- substitutional C on Si sites at the Σ11 (113)[1-10] symmetric tilt grain boundary of fluorite-type NiSi2, area per solute atom of 0.72 nm²: GGA-PBEsol (remark: not checked against measurements; the solute relaxes over 1 Å off that site) segregation energy from its most stable form, off the lattice sites beside an empty Si site, in bulk NiSi2 (negative if bound) (most stable site) -1.98 eV
- Ti [P63/mmc], Fe migration by the interstitial mechanism: PBEsol on r2SCAN geometries (remark: not checked against measurements) solution energy at the highest saddle (against bulk Fe) 1.10 eV
- abstraction reaction MoCl5 + GeH3 → MoCl4 + GeH3Cl in the gas phase: ωB97X-D3(BJ) Hirshfeld charge on the Mo in the first product 0.61 e, Ge-Cl distance (new bond in the second product) 2.15 Å, Ge-Cl Mayer bond order (new bond in the second product) 1.01, Hirshfeld charge on the Ge in the second product 0.33 e
- hydroxylated (010) surface of β-Ga2O3 with OH densities of 5.8 nm⁻² (terminal) and 5.8 nm⁻² (bridging), Ga atom (in C2H6GaO3; bonded to O and C, and to 2 O of the surface) of the adsorbed product of the step O-GaMe2* + O3 → O-GaMe(OOOMe)* (earlier: GaMe3 binds at O-H and loses Me as CH4), adsorbate coverage of 0.73 per nm²: PBEsol ΔSCF on r2SCAN+rVV10 geometries (remark: its lab check passed, but had no case like this; the product may have lower forms) core-level Ga 2p3/2 binding-energy shift (relative to the substrate's own line) 0.50 eV